Computed values

Au3NbSe2Te2 (Cmm2, no. 35)
functional: DFT-LDA
remark: doubtful: it includes the strain energy of another functional's geometry
E_f: -0.22 eV per atom

alpha-Sn (Fd-3m)
functional: WC
density of states within about 0.2 eV of the Fermi energy: 0.080 states/eV per atom

rock-salt MgSe
functional: PET-OMat-S (machine-learned potential)
volume per atom: 20.9 Å³ per atom

MoP5Ta2Zr2 (P-6m2, no. 187)
functional: DFT (r2SCAN)
density of states within about 0.2 eV of the Fermi energy: 0.589 states/eV per atom

CSn (P63mc, no. 186)
functional: DFT (r2SCAN)
calculated direct band gap: 1.073 eV

MgNi2Al (P4/mmm), +2.25% uniaxial strain along [110]
functional: AM05
remark: without LO-TO splitting
highest-frequency Γ mode without LO–TO splitting: 333 cm^-1

AgAuCl4 (C2/c, no. 15), +2% isotropic strain within the (001) plane
functional: HSE06+D3(BJ)
remark: without LO-TO splitting
highest-frequency Γ mode without LO–TO splitting: 364 cm^-1

AgAuCa2 (P4/mmm, no. 123)
functional: DFT (r2SCAN)
phonon contribution to the basal-plane electrical resistivity at 300 K: 11.44 uOhm cm
c-axis resistivity due to electron-phonon scattering at 300 K: 11.66 uOhm cm
electron-phonon interaction constant lambda: 0.383
electronic mean free path ℓ at 300 K: 8.869 nm

AuBrClINa4 (P2/m, no. 10)
functional: DFT (PBEsol)
min. optical phonon freq. at Γ (imag. as negative): 30.57 cm^-1
average high-frequency dielectric constant: 3.783
directionally averaged long-wavelength refractive index: 1.945

AuLaYZn (F-43m, no. 216)
functional: PBEsol+SOC
second-order elastic constant C44: 27.87 GPa
Poisson's ratio νH in the Hill approximation: 0.353
longitudinal wave velocity of the polycrystalline aggregate: 3.477 km/s
transverse acoustic velocity vT in polycrystalline form: 1.656 km/s
θD from elastic constants: 192.5 K

CGe2Si2Zr (Imm2, no. 44)
functional: PET-MAD-S 1.6 (machine-learned potential)
E_f: 0.06 eV per atom

HInSe (P1, no. 1)
functional: rev-vdW-DF2
calculated direct band gap: 1.288 eV

Mg3O2Se (Cmc21, no. 36)
functional: r2SCAN-L
volume per atom: 15.1 Å³ per atom

Cd3HgTe6Zn2 (P3m1, no. 156)
functional: SevenNet-0+D3(BJ) (machine-learned potential)
volume per atom: 32.4 Å³ per atom

SrCaGe2Se4 (P2/m)
functional: optB88-vdW
volume per atom: 26.0 Å³ per atom

AlCV2 MAX phase (P63/mmc, no. 194), -0.5% isotropic strain within the (10-10) plane
functional: PET-OMAD-S (machine-learned potential)
volume per atom: 11.6 Å³ per atom

La2SbTe (R-3m)
functional: DFT (r2SCAN)
electrical resistivity at 300 K: 22.1 uOhm cm

Cu2CdSnS2Se2 (C2), +1.5% biaxial strain in the (001) plane
functional: SOGGA
remark: without LO-TO splitting
highest-frequency Γ mode without LO–TO splitting: 315 cm^-1

Na3TaSe4 (I-42m)
functional: WC
remark: doubtful: it includes the strain energy of another functional's geometry
E_f: -0.90 eV per atom

ordered In0.4Ga0.4Al0.2P (I-4m2, no. 119)
functional: hybrid DFT (HSE06)
remark: doubtful
electron effective mass m*: 0.19 m_0

O4WY (Cmmm, no. 65)
functional: PET-OMat-S (machine-learned potential)
min. optical phonon freq. at Γ (imag. as negative): -51.28 cm^-1

InS2Sc (R-3m, no. 166), under biaxial strain of -1.5% in the (0001) plane, other dimensions fixed
functional: hybrid DFT (HSE06)
calculated band gap: 0.75 eV

AgInS4Zn2 (I-42m, no. 121)
functional: DFT (r2SCAN)
min. optical phonon freq. at Γ (imag. as negative): 55.61 cm^-1
c-axis component of the lattice thermal conductivity tensor at 300 K: 3.849 W m-1 K-1

ordered Cs0.25K0.25Rb0.5MgP (I4mm, no. 107)
functional: MACE-MPA-0+D3(BJ) (machine-learned potential)
volume per atom: 25.4 Å³ per atom

Al2Cl2SSe (Pm, no. 6)
functional: PET-OMAD-S+D3(BJ) (machine-learned potential)
largest normal-mode wavenumber at the simulation cell's Brillouin-zone center: 565.8 cm^-1
ΔH_mix relative to AlSCl (P3m1) and AlSeCl (P3m1): 2.326 meV atom⁻¹

Cd3HgS2Te2 (P3m1), +2% uniaxial strain along [0001]
functional: DFT (PBEsol)
remark: without LO-TO splitting
highest-frequency Γ mode without LO–TO splitting: 269 cm^-1

Li2S4SiZn (Pmn21, no. 31)
functional: SevenNet-l3i5 (machine-learned potential)
volume per atom: 19.8 Å³ per atom

Cu2GaPSe4 (I-42m, no. 121), at the lattice parameters of Cu2GaAsSe4
functional: DFT (PBEsol)
density of states within about 0.2 eV of the Fermi energy: 0.261 states/eV per atom

BrC2NO (P-1, no. 2), at a pressure of 4.5 GPa
functional: r2SCAN+D3(BJ)
min. optical phonon freq. at Γ (imag. as negative): 59.43 cm^-1

AsBa2BiCd (Cmc21, no. 36)
functional: WC
volume per atom: 35.0 Å³ per atom

Ba2Mn2Ni2Sb3As (C2)
functional: SevenNet-l3i5 (machine-learned potential)
E_f: -0.48 eV per atom

ordered Al0.125In0.75Ga0.125N (P3m1, no. 156)
functional: PET-OMAD-S (machine-learned potential)
second-order elastic constant C44: 47.10 GPa
Poisson's ratio νH in the Hill approximation: 0.326
empirical-model Hv: 8.338 GPa
longitudinal wave velocity of the polycrystalline aggregate: 5.745 km/s
transverse acoustic velocity vT in polycrystalline form: 2.918 km/s
θD from elastic constants: 400.5 K